Compound & Case & Method & Remark & Result \\
\hline
HfO2/SiO2/Si(001) stack with La doping in the dielectric & Si dangling bond (backed by two Si and one O) with added OH (charge 0; 0.7 Å into the amorphous SiO2 from the Si/SiO2 interface at the channel's lower face; nearest its centre are O at 0.5 Å, H at 1.0 Å and Si at 1.3 Å) in a stack & PBEsol on HSE06 geometries & atoms' shifts narrowly missed their lab check; one small model of the interface & defect-induced Si 2p core-level binding-energy shift without final-state effects, for an individual atom 1.3 Å from the defect centre 0.30 eV; defect-induced O 1s core-level binding-energy shift without final-state effects, for an individual atom 2.3 Å from the defect centre -0.02 eV; defect-induced Si 2p core-level binding-energy shift without final-state effects, for an individual atom 3.0 Å from the defect centre -0.06 eV; defect-induced Si 2p core-level binding-energy shift without final-state effects, for an individual atom 3.2 Å from the defect centre -0.06 eV; defect-induced O 1s core-level binding-energy shift without final-state effects, for an individual atom 3.4 Å from the defect centre 0.13 eV; defect-induced O 1s core-level binding-energy shift without final-state effects, for an individual atom 3.6 Å from the defect centre -0.04 eV \\
SiO2 layer on the (110) surface of silicon & interstitial H (charge +1; 0.1 Å into the amorphous SiO2 from the interface; nearest its centre are H at 0.0 Å, Si at 1.5 Å and O at 2.3 Å) in a stack & PBEsol on HSE06 geometries & atoms' shifts narrowly missed their lab check; one small model of the interface & defect-induced chemical shift of the silicon 2p binding energy (initial state, one atom, lower-valued of 2 environments at 3.5 Å from the defect centre) 0.36 eV; defect-induced initial-state Si 2p binding-energy shift for one atom 3.5 Å from the defect center (higher-valued of 2 site types at that distance) 0.44 eV \\
SiO2/4H-SiC structure with polar interfaces & Si vacancy (charge +2; 3.8 Å into the 4H-SiC from the interface at the C face (000-1) of 4H-SiC; nearest its centre are C at 0.5 Å, C at 1.6 Å and C at 1.6 Å) in a stack & PBEsol on HSE06 geometries & atoms' shifts narrowly missed their lab check; one small model of the interface; atoms move off their sites & defect-induced Si 2p XPS binding energy shift in the initial-state approximation, averaged over 2 atoms located 3.1 Å from the center of the defect 0.95 eV; defect-induced chemical shift of the silicon 2p binding energy (initial state, one atom, lower-valued of 2 environments at 3.2 Å from the defect centre) 0.93 eV; mean initial-state Si 2p core-electron binding energy shift (ΔCEBE) induced by the defect on 3 atoms lying 3.2 Å from its centre, the higher in value of 2 classes at that radius 1.24 eV; defect-induced C 1s core-level binding-energy shift without final-state effects, for an individual atom 3.5 Å from the defect centre 1.00 eV \\
SiO2/Si0.75Ge0.25(001) stack with the Si0.75Ge0.25 coherently strained to silicon & Ge vacancy (charge -1; spin moment 1 μB; 2.1 Å into the Si0.75Ge0.25 from the interface; nearest its centre are Si at 0.8 Å, Si at 2.1 Å and O at 2.2 Å) in a stack & PBEsol on HSE06 geometries & atoms' shifts narrowly missed their lab check; one small model of the interface; the alloy is an ordered stand-in & defect-induced Si 2p core-level binding-energy shift without final-state effects, for an individual atom 3.3 Å from the defect centre -0.21 eV; defect-induced Si 2p XPS binding energy shift in the initial-state approximation, averaged over 3 atoms located 3.7 Å from the center of the defect -0.28 eV; defect-induced Si 2p core-level binding-energy shift without final-state effects, for an individual atom 3.8 Å from the defect centre 0.19 eV; defect-induced chemical shift of the silicon 2p binding energy (initial state, one atom, lower-valued of 2 environments at 3.9 Å from the defect centre) -0.56 eV; mean initial-state Si 2p core-electron binding energy shift (ΔCEBE) induced by the defect on 2 atoms lying 3.9 Å from its centre, the higher in value of 2 classes at that radius -0.39 eV; defect-induced Si 2p core-level binding-energy shift without final-state effects, for an individual atom 4.0 Å from the defect centre -0.36 eV \\